When a complex of a substitutional Ga impurity and an interstitial Fe atom in diamond cubic silicon [Fd-3m, No. 227] (charge +1, spin 2, about Cs symmetry, nucleus: Si with 4 Si at 2.35 to 2.36 Å, 4.8 Å from the atom with the most spin, mean of 2 alike) is calculated with r2SCAN on HSE06 geometries (remark: the isotropic part lacks core polarization), the ²⁹Si Fermi contact term is -3.70 MHz and the axial component b of the ²⁹Si hyperfine tensor (A∥ = a + 2b) is -1.51 MHz.